Relaxed structures from a DFT study of PH3 adsorbed on GaN(10-10), with one OH on each top Ga and one H on each top N

They can include metastable forms and reference structures, such as a clean host or a free molecule. Learned potentials proposed many of the starting structures, and made any amorphous part.

A slab (Ga48H27N48O12P), relaxed in r2SCAN+rVV10 with the first 66 atoms held:
136
Lattice="10.8451 0 0 -4.9375 9.0948 0 0 0 31" pbc="T T F"
H 3.904 1.335 5
H 6.695 2.85 5.001
H -1.358 4.366 5.001
H 1.434 5.881 5.001
H 4.227 7.397 5
H -3.826 8.913 5
O 1.875 0.175 5.474
O 4.667 1.692 5.474
O 7.458 3.207 5.474
O -0.595 4.723 5.474
O 2.197 6.238 5.474
O 4.99 7.754 5.474
H 8.355 1.286 6.27
H 0.302 2.801 6.27
H 3.094 4.317 6.27
H 5.886 5.833 6.27
H -2.167 7.349 6.27
H 0.626 8.865 6.27
Ga 1.416 0.73 7.147
Ga 4.208 2.245 7.147
Ga 7 3.761 7.147
Ga -1.053 5.277 7.147
Ga 1.739 6.793 7.147
Ga 4.531 8.308 7.147
N 8.535 0.926 7.213
N 0.482 2.442 7.213
N 3.275 3.957 7.213
N 6.067 5.473 7.213
N -1.986 6.989 7.213
N 0.806 8.505 7.213
Ga 6.812 0.773 8.089
N 3.098 0.956 8.089
Ga -1.241 2.288 8.089
N 5.89 2.471 8.09
Ga 1.551 3.804 8.089
N -2.163 3.987 8.09
Ga 4.343 5.32 8.089
N 0.629 5.503 8.089
Ga -3.71 6.836 8.089
N 3.421 7.019 8.089
Ga -0.918 8.352 8.089
N -4.632 8.535 8.089
Ga 0.002 0.001 9.917
N 7.124 0.199 9.915
Ga 2.794 1.516 9.917
N -0.929 1.715 9.915
Ga 5.586 3.032 9.918
N 1.863 3.231 9.915
Ga -2.467 4.548 9.918
N 4.656 4.747 9.915
Ga 0.325 6.064 9.917
N -3.397 6.262 9.915
Ga 3.117 7.58 9.917
N -0.605 7.778 9.915
Ga 5.424 0.001 10.837
N 1.702 0.199 10.839
Ga 8.216 1.518 10.838
N 4.494 1.715 10.839
Ga 0.163 3.033 10.837
N 7.285 3.231 10.84
Ga 2.955 4.549 10.837
N -0.767 4.746 10.839
Ga 5.747 6.064 10.838
N 2.025 6.262 10.839
Ga -2.306 7.58 10.837
N 4.817 7.778 10.839
Ga 1.397 0.76 12.669
N 8.519 0.955 12.669
Ga 4.19 2.276 12.671
N 0.467 2.472 12.666
Ga 6.98 3.791 12.672
N 3.261 3.989 12.67
Ga -1.072 5.307 12.67
N 6.05 5.503 12.67
Ga 1.72 6.822 12.671
N -2.001 7.019 12.666
Ga 4.512 8.338 12.67
N 0.792 8.536 12.669
Ga 6.82 0.758 13.593
N 3.098 0.956 13.59
Ga -1.234 2.275 13.586
N 5.89 2.472 13.596
Ga 1.558 3.791 13.586
N -2.163 3.987 13.591
Ga 4.351 5.306 13.595
N 0.628 5.504 13.594
Ga -3.701 6.823 13.585
N 3.42 7.019 13.593
Ga -0.91 8.338 13.586
N -4.631 8.536 13.587
Ga -0.005 0.018 15.41
N 7.125 0.195 15.425
Ga 2.786 1.533 15.414
N -0.929 1.714 15.412
Ga 5.579 3.048 15.421
N 1.863 3.228 15.41
Ga -2.475 4.563 15.415
N 4.657 4.746 15.429
Ga 0.317 6.079 15.42
N -3.394 6.261 15.408
Ga 3.11 7.591 15.42
N -0.605 7.777 15.413
N 1.719 0.17 16.288
N 4.509 1.686 16.29
N 7.304 3.201 16.294
N -0.75 4.715 16.292
N 2.041 6.23 16.291
Ga -2.292 7.55 16.349
N 4.84 7.75 16.277
Ga 8.233 1.487 16.359
Ga 0.177 3.001 16.352
Ga 2.963 4.517 16.357
Ga 5.768 6.038 16.361
Ga 0.496 9.066 16.356
H 1.514 0.516 17.231
H 4.303 2.03 17.233
H 7.106 3.551 17.237
H -0.953 5.059 17.236
H 1.868 6.568 17.244
H 4.634 8.085 17.224
O 8.48 0.833 18.043
O 0.389 2.314 18.027
O 3.134 3.776 18.017
O 6.069 5.4 18.042
O -2.082 6.868 18.028
O 0.667 8.389 18.039
H 6.846 5.831 18.427
H 9.22 1.284 18.475
H 1.126 2.749 18.479
H -1.359 7.31 18.494
H 1.39 8.809 18.521
H 3.743 4.278 18.572
P 3.769 7.056 19.63
H 4.974 7.793 19.736
H 4.154 6.098 20.602
H 3.068 7.87 20.556

A slab (Ga48H27N48O12P), relaxed in r2SCAN+rVV10 with the first 66 atoms held:
136
Lattice="10.8451 0 0 -4.9375 9.0948 0 0 0 31" pbc="T T F"
H 3.904 1.335 5
H 6.695 2.85 5.001
H -1.358 4.366 5.001
H 1.434 5.881 5.001
H 4.227 7.397 5
H -3.826 8.913 5
O 1.875 0.175 5.474
O 4.667 1.692 5.474
O 7.458 3.207 5.474
O -0.595 4.723 5.474
O 2.197 6.238 5.474
O 4.99 7.754 5.474
H 8.355 1.286 6.27
H 0.302 2.801 6.27
H 3.094 4.317 6.27
H 5.886 5.833 6.27
H -2.167 7.349 6.27
H 0.626 8.865 6.27
Ga 1.416 0.73 7.147
Ga 4.208 2.245 7.147
Ga 7 3.761 7.147
Ga -1.053 5.277 7.147
Ga 1.739 6.793 7.147
Ga 4.531 8.308 7.147
N 8.535 0.926 7.213
N 0.482 2.442 7.213
N 3.275 3.957 7.213
N 6.067 5.473 7.213
N -1.986 6.989 7.213
N 0.806 8.505 7.213
Ga 6.812 0.773 8.089
N 3.098 0.956 8.089
Ga -1.241 2.288 8.089
N 5.89 2.471 8.09
Ga 1.551 3.804 8.089
N -2.163 3.987 8.09
Ga 4.343 5.32 8.089
N 0.629 5.503 8.089
Ga -3.71 6.836 8.089
N 3.421 7.019 8.089
Ga -0.918 8.352 8.089
N -4.632 8.535 8.089
Ga 0.002 0.001 9.917
N 7.124 0.199 9.915
Ga 2.794 1.516 9.917
N -0.929 1.715 9.915
Ga 5.586 3.032 9.918
N 1.863 3.231 9.915
Ga -2.467 4.548 9.918
N 4.656 4.747 9.915
Ga 0.325 6.064 9.917
N -3.397 6.262 9.915
Ga 3.117 7.58 9.917
N -0.605 7.778 9.915
Ga 5.424 0.001 10.837
N 1.702 0.199 10.839
Ga 8.216 1.518 10.838
N 4.494 1.715 10.839
Ga 0.163 3.033 10.837
N 7.285 3.231 10.84
Ga 2.955 4.549 10.837
N -0.767 4.746 10.839
Ga 5.747 6.064 10.838
N 2.025 6.262 10.839
Ga -2.306 7.58 10.837
N 4.817 7.778 10.839
Ga 1.398 0.76 12.671
N 8.52 0.957 12.667
Ga 4.189 2.275 12.671
N 0.469 2.473 12.669
Ga 6.981 3.791 12.671
N 3.258 3.987 12.669
Ga -1.072 5.306 12.671
N 6.052 5.504 12.667
Ga 1.72 6.822 12.671
N -2 7.02 12.669
Ga 4.513 8.339 12.669
N 0.789 8.534 12.669
Ga 6.819 0.759 13.586
N 3.098 0.956 13.595
Ga -1.234 2.276 13.586
N 5.889 2.472 13.592
Ga 1.559 3.791 13.594
N -2.164 3.989 13.594
Ga 4.351 5.307 13.585
N 0.628 5.503 13.593
Ga -3.702 6.822 13.587
N 3.422 7.02 13.588
Ga -0.909 8.337 13.593
N -4.632 8.535 13.591
Ga -0.006 0.017 15.414
N 7.124 0.198 15.412
Ga 2.786 1.532 15.42
N -0.929 1.713 15.411
Ga 5.578 3.048 15.416
N 1.865 3.23 15.428
Ga -2.475 4.564 15.421
N 4.659 4.746 15.409
Ga 0.318 6.075 15.42
N -3.397 6.261 15.414
Ga 3.111 7.598 15.411
N -0.604 7.774 15.425
N 1.717 0.171 16.289
N 4.511 1.686 16.293
N 7.302 3.2 16.292
N -0.751 4.714 16.292
N 2.048 6.234 16.278
N 4.835 7.749 16.288
Ga 8.23 1.486 16.352
Ga 0.171 3.001 16.357
Ga 2.975 4.522 16.36
Ga 5.76 6.035 16.35
Ga -2.296 7.551 16.357
Ga 0.503 9.067 16.359
H 1.512 0.515 17.233
H 4.312 2.035 17.236
H 7.1 3.543 17.237
H -0.922 5.053 17.244
H 1.841 6.565 17.225
H 4.631 8.096 17.232
O 8.445 0.8 18.028
O 0.35 2.263 18.017
O 3.269 3.881 18.041
O 5.97 5.354 18.029
O -2.121 6.879 18.041
O 0.746 8.418 18.046
H 4.045 4.311 18.43
H 9.181 1.236 18.479
H 6.691 5.797 18.496
H -1.396 7.3 18.518
H 1.487 8.867 18.477
H 0.977 2.754 18.561
P 0.959 5.546 19.622
H 2.162 6.278 19.768
H 1.326 4.561 20.574
H 0.243 6.337 20.557

A slab (Ga48H27N48O12P), relaxed in r2SCAN+rVV10 with the first 66 atoms held:
136
Lattice="10.8451 0 0 -4.9375 9.0948 0 0 0 31" pbc="T T F"
H 3.904 1.335 5
H 6.695 2.85 5.001
H -1.358 4.366 5.001
H 1.434 5.881 5.001
H 4.227 7.397 5
H -3.826 8.913 5
O 1.875 0.175 5.474
O 4.667 1.692 5.474
O 7.458 3.207 5.474
O -0.595 4.723 5.474
O 2.197 6.238 5.474
O 4.99 7.754 5.474
H 8.355 1.286 6.27
H 0.302 2.801 6.27
H 3.094 4.317 6.27
H 5.886 5.833 6.27
H -2.167 7.349 6.27
H 0.626 8.865 6.27
Ga 1.416 0.73 7.147
Ga 4.208 2.245 7.147
Ga 7 3.761 7.147
Ga -1.053 5.277 7.147
Ga 1.739 6.793 7.147
Ga 4.531 8.308 7.147
N 8.535 0.926 7.213
N 0.482 2.442 7.213
N 3.275 3.957 7.213
N 6.067 5.473 7.213
N -1.986 6.989 7.213
N 0.806 8.505 7.213
Ga 6.812 0.773 8.089
N 3.098 0.956 8.089
Ga -1.241 2.288 8.089
N 5.89 2.471 8.09
Ga 1.551 3.804 8.089
N -2.163 3.987 8.09
Ga 4.343 5.32 8.089
N 0.629 5.503 8.089
Ga -3.71 6.836 8.089
N 3.421 7.019 8.089
Ga -0.918 8.352 8.089
N -4.632 8.535 8.089
Ga 0.002 0.001 9.917
N 7.124 0.199 9.915
Ga 2.794 1.516 9.917
N -0.929 1.715 9.915
Ga 5.586 3.032 9.918
N 1.863 3.231 9.915
Ga -2.467 4.548 9.918
N 4.656 4.747 9.915
Ga 0.325 6.064 9.917
N -3.397 6.262 9.915
Ga 3.117 7.58 9.917
N -0.605 7.778 9.915
Ga 5.424 0.001 10.837
N 1.702 0.199 10.839
Ga 8.216 1.518 10.838
N 4.494 1.715 10.839
Ga 0.163 3.033 10.837
N 7.285 3.231 10.84
Ga 2.955 4.549 10.837
N -0.767 4.746 10.839
Ga 5.747 6.064 10.838
N 2.025 6.262 10.839
Ga -2.306 7.58 10.837
N 4.817 7.778 10.839
Ga 1.397 0.76 12.671
N 8.521 0.956 12.669
Ga 4.188 2.275 12.671
N 0.468 2.472 12.668
Ga 6.981 3.791 12.671
N 3.26 3.988 12.668
Ga -1.071 5.307 12.67
N 6.052 5.504 12.669
Ga 1.72 6.823 12.67
N -2 7.02 12.668
Ga 4.513 8.338 12.671
N 0.791 8.536 12.668
Ga 6.82 0.759 13.589
N 3.097 0.957 13.596
Ga -1.232 2.274 13.589
N 5.889 2.471 13.592
Ga 1.56 3.791 13.589
N -2.163 3.987 13.59
Ga 4.351 5.307 13.589
N 0.629 5.504 13.592
Ga -3.701 6.824 13.588
N 3.42 7.02 13.592
Ga -0.91 8.339 13.588
N -4.631 8.536 13.592
Ga -0.004 0.013 15.419
N 7.126 0.199 15.418
Ga 2.785 1.53 15.423
N -0.925 1.712 15.418
Ga 5.577 3.048 15.416
N 1.865 3.229 15.417
Ga -2.474 4.564 15.413
N 4.657 4.746 15.417
Ga 0.316 6.08 15.415
N -3.393 6.262 15.414
Ga 3.107 7.595 15.418
N -0.603 7.779 15.416
N 1.72 0.167 16.297
N 4.511 1.687 16.294
N 7.303 3.203 16.284
N -0.75 4.717 16.286
N 2.04 6.233 16.292
N 4.832 7.743 16.28
Ga 8.23 1.49 16.354
Ga 0.177 3.006 16.356
Ga 2.969 4.52 16.356
Ga 5.765 6.035 16.353
Ga -2.29 7.549 16.36
Ga 0.501 9.067 16.356
H 1.505 0.493 17.245
H 4.31 2.034 17.238
H 7.101 3.548 17.228
H -0.954 5.067 17.228
H 1.837 6.58 17.236
H 4.672 8.081 17.235
O 0.39 2.353 18.043
O 3.191 3.842 18.034
O 6.017 5.343 18.025
O -2.034 6.842 18.021
O 0.723 8.386 18.033
O 8.445 0.861 18.05
H 6.777 5.766 18.449
H 9.182 1.316 18.481
H 1.119 2.795 18.498
H 3.916 4.28 18.499
H -1.313 7.292 18.482
H 1.429 8.846 18.507
P 5.8 8.216 19.703
H 4.592 7.601 20.117
H 10.598 0.217 20.591
H 6.602 7.458 20.594
